YScSe2O6F2 (Pm) was studied in PBEsol, where its hole mass (harmonic mean over directions) equals 1.739 m_e.
GaAlSe2 (I4/mcm) was studied in vdW-DF-C09 (remark: doubtful: the gap is so narrow that the bands may be inverted), where its hole mass (harmonic mean over directions) equals 0.405 m_e.
Within r²SCAN+D3(BJ), C7H3F2N (P21/m) (pressurized to 6 GPa) (remark: doubtful) is found to have a hole mass (harmonic mean over directions) of 1.976 m_e.
SrSe (Pm-3m) (on the lattice of BaSe) was studied in r²SCAN, where its hole mass (harmonic mean over directions) equals 0.428 m_e.
C4H5F2NO2 (P21/c) (at 3 GPa) was studied in r²SCAN (remark: doubtful), where its hole mass (harmonic mean over directions) equals 7.179 m_e.
Within LDA, PbAg2C2O6 (P-3) (on the lattice of CaAg2C2O6) is found to have a hole mass (harmonic mean over directions) of 3.208 m_e.
Within r²SCAN, ordered RbO2I0.25Cl0.75 (Imm2) (uniaxially strained by -1% along [010]) is found to have a hole mass (harmonic mean over directions) of 1.737 m_e, an energy relative to the unstrained cell of 0.233 meV/atom and a uniaxial stress, positive in tension of -0.269 GPa.
ordered Cs0.5Rb0.5AgS0.5Se0.5 (Amm2) was studied in BLYP+D3 (remark: doubtful), where its hole mass (harmonic mean over directions) equals 1.421 m_e.
beta-SnS (Cmcm) (+1% isotropic strain within the (010) plane) was studied in LMBJ, where its hole mass (harmonic mean over directions) equals 0.174 m_e. In the lab, unstrained SnS (orthorhombic, Pnma) shows a hole mass of 0.95 m_e (density-of-states).
Within HSE06, Ga4SnSb2Te (Fmm2) (chemically ordered, Fmm2) is found to have a hole mass (harmonic mean over directions) of 0.063 m_e.
Within r²SCAN+D4, BNH2 (P43212) (pressurized to 2 GPa) is found to have a hole mass (harmonic mean over directions) of 6.341 m_e.
Within rVV10, C46H26Br6N8O12 (P-1) (pressurized to 1 GPa) (remark: doubtful) is found to have a hole mass (harmonic mean over directions) of 4.547 m_e.